Computed values

Crystal; System; Method; Remark; VIE [eV]; Ionization energy (adiabatic) [eV]; Vertical first electron affinity [eV]; EA_adiab [eV]; E(neutral) − E(anion) at the anion's equilibrium geometry [eV]
gaseous Cu(N2); name: (dinitrogen)copper; ωB97M-V//ωB97X-D3(BJ); not checked against measurements; 7.57; 6.69; 1.06; 1.13; 1.12
gaseous BCl(NMe2); name: chloro(dimethylamido)boron; CCSD(T)//ωB97X-D3(BJ); not checked against measurements; 7.85; 6.43; 0.17; 0.61; 1.15